- EuAl2O7B2 (No. 155): r2SCAN meta-GGA effective mass of electrons 0.55 mₑ
- Pd5FeSe (No. 123): r2SCAN meta-GGA mean Bader effective charge Q_B of Fe 0.87 e, mean Bader effective charge Q_B of Pd -0.14 e, mean Bader effective charge Q_B of Se -0.19 e